Computed values

Crystal	Space group	System	Theory	Result
Bi2O2Se	I4/mmm	+4.5% uniaxial strain along [001], other dimensions held	DFT-PBEsol	mean NN distance 2.528 Å; d_min(Se–first shell) 3.323 Å; longest Se–X distance (X = first-shell neighbor) 3.874 Å
OsVNa2O6	R-3m, No. 166	lattice parameters set to Na2NbOsO6 values	DFT-PBEsol	mean NN distance 2.089 Å; average V-site bond length (6 nearest neighbors) 1.927 Å
CdPbSSe	R3m, No. 160	ε = +2% along [0001], all other strain components zero	DFT-PBEsol	mean NN distance 2.831 Å; d_min(Se–first shell) 2.861 Å; longest Se–X distance (X = first-shell neighbor) 3.022 Å
BaPbZr2O6	Amm2	-3% biaxial strain in the (100) plane, other dimensions held	DFT-PBEsol	mean NN distance 2.134 Å; d_min(O–first shell) 1.997 Å; longest O–X distance (X = first-shell neighbor) 2.390 Å